Calculated properties

At the DFT-PBEsol level, hexagonal Y₂SnN (P6₃/mmc, No. 194) shows a lowest Γ-point phonon frequency excluding acoustic modes (imaginary reported as negative) of 57.89 cm-1.
According to HSE06+D3(BJ), monoclinic ordered Sn₀.₅Ge₀.₅S₀.₅Se₁.₅ (Cm, No. 8) has a calculated VBM–CBM gap of 0.8 eV.